{"compound": "Al4AuSrGe2", "space_group": "R-3m", "system": "neutral Au-on-Ge antisite defect (Au_Ge), 32-atom simulation cell", "method": "r2SCAN", "average outward movement of the atoms coordinating the defect site [angstrom]": 0.031, "largest displacement of a host atom [angstrom]": 0.082}
{"compound": "RhIr2W", "space_group": "Amm2", "system": "neutral Rh-on-W antisite defect (Rh_W) (site 2 of 2), 32-atom simulation cell", "method": "r2SCAN", "average outward movement of the atoms coordinating the defect site [angstrom]": 0.014, "largest displacement of a host atom [angstrom]": 0.030}
{"compound": "NbCaSi2O7", "space_group": "C2", "system": "neutral vacant O site (Va_O) (site 1 of 4), 33-atom simulation cell", "method": "r2SCAN", "average outward movement of the atoms coordinating the defect site [angstrom]": -0.241, "largest displacement of a host atom [angstrom]": 0.266}
{"compound": "SnPb5S5Se", "space_group": "Pm", "system": "neutral Se-on-S antisite defect (Se_S) (site 5 of 5), 24-atom simulation cell", "method": "r2SCAN", "average outward movement of the atoms coordinating the defect site [angstrom]": 0.047, "largest displacement of a host atom [angstrom]": 0.096}
{"compound": "TiZrBa2O6", "space_group": "Fm-3m", "system": "neutral Zr-on-Ba antisite defect (Zr_Ba), 30-atom simulation cell", "method": "r2SCAN", "average outward movement of the atoms coordinating the defect site [angstrom]": -0.127, "largest displacement of a host atom [angstrom]": 1.002}
{"compound": "WV2CrN4", "space_group": "P-6m2", "system": "neutral vacant vanadium site (Va_V), 32-atom simulation cell", "method": "r2SCAN", "remark": "doubtful", "average outward movement of the atoms coordinating the defect site [angstrom]": 0.065, "largest displacement of a host atom [angstrom]": 0.144}
{"compound": "ZnP2O4H4", "space_group": "Pmma", "system": "neutral vacant Zn site (Va_Zn), 44-atom simulation cell", "method": "r²SCAN+D3(BJ)", "average outward movement of the atoms coordinating the defect site [angstrom]": 0.290, "largest displacement of a host atom [angstrom]": 0.551}
{"compound": "Ga5InSb6", "space_group": "P3m1", "system": "neutral vacant Sb site (Va_Sb) (site 1 of 6), 36-atom simulation cell", "method": "r2SCAN", "average outward movement of the atoms coordinating the defect site [angstrom]": -0.403, "largest displacement of a host atom [angstrom]": 0.501}
{"compound": "AlAgRuMo5", "space_group": "Pmm2", "system": "neutral vacant Ag site (Va_Ag), 32-atom simulation cell", "method": "r2SCAN", "average outward movement of the atoms coordinating the defect site [angstrom]": -0.099, "largest displacement of a host atom [angstrom]": 0.107}
{"compound": "Al3Ni2La", "space_group": "P6/mmm", "system": "neutral vacant La site (Va_La), 36-atom simulation cell", "method": "r2SCAN", "average outward movement of the atoms coordinating the defect site [angstrom]": -0.067, "largest displacement of a host atom [angstrom]": 0.193}
{"compound": "PbTl2CuN6O12", "space_group": "Fmmm", "system": "neutral Cu-on-Tl antisite defect (Cu_Tl), 44-atom simulation cell", "method": "PBEsol", "average outward movement of the atoms coordinating the defect site [angstrom]": 0.046, "largest displacement of a host atom [angstrom]": 0.538}
{"compound": "GaLaCaSi", "space_group": "Amm2", "system": "neutral vacant Ca site (Va_Ca), 28-atom simulation cell", "method": "r2SCAN", "average outward movement of the atoms coordinating the defect site [angstrom]": 0.071, "largest displacement of a host atom [angstrom]": 0.195}
{"compound": "AgAu5Sb", "space_group": "P4/mmm", "system": "neutral Au-on-Ag antisite defect (Au_Ag), 28-atom simulation cell", "method": "r2SCAN", "average outward movement of the atoms coordinating the defect site [angstrom]": 0.009, "largest displacement of a host atom [angstrom]": 0.023}
{"compound": "CuAgRuO4", "space_group": "Imma", "system": "neutral Ag-on-Ru antisite defect (Ag_Ru), 28-atom simulation cell", "method": "r2SCAN", "remark": "doubtful", "average outward movement of the atoms coordinating the defect site [angstrom]": 0.349, "largest displacement of a host atom [angstrom]": 0.659}
{"compound": "ScPdZn4", "space_group": "F-43m", "system": "neutral Pd-on-Sc antisite, 24-atom cell", "method": "r2SCAN", "average outward movement of the atoms coordinating the defect site [angstrom]": -0.016, "largest displacement of a host atom [angstrom]": 0.133}
{"compound": "SrPdTe", "space_group": "P63/mmc", "system": "neutral Pd-on-Te antisite, 24-atom cell", "method": "r2SCAN", "average outward movement of the atoms coordinating the defect site [angstrom]": -0.014, "largest displacement of a host atom [angstrom]": 0.061}